Calculated properties

compound, system, method, remark, result
the reaction cyclo[C(CH2)CCHCHCH]* → cyclo[C(CH)CCHCHCH]* + H* on Si-terminated ZrSi2(021) (axes c < a < b), -, rev-vdW-DF2, "this method missed its lab check; the barrier may be far too high, as the path may not begin at the reactant's lowest pose", forward activation barrier from the adsorbed reactant 1.02 eV
reaction MoO2(acac)2* → MoO2(CH3C(O)CHC(CH2)O)(acac)* + H* on Mo(321) precovered with 7.8 H per nm², "1.67 nm² cell, acac: acetylacetonate", RPBE//rev-vdW-DF2, "the barrier may be far too high, as the path may not begin at the reactant's lowest pose; further bonds break past the saddle", "forward activation barrier from the adsorbed reactant 0.92 eV; Ea,app (from the gas-phase reactant) -1.47 eV"